Calculated properties

When the (100) surface plane of Rh3Cu (space group I4/mmm) (9.3 Å film) is calculated with HSE03, the density of states within about 0.2 eV of the Fermi level is 1.029 states/eV per atom.
We ran BEEF-vdW on the (001) surface plane of WPt2Ni2 (space group C2/m) (8.6 Å film) and found that its density of states within about 0.2 eV of the Fermi level is 1.144 states/eV per atom.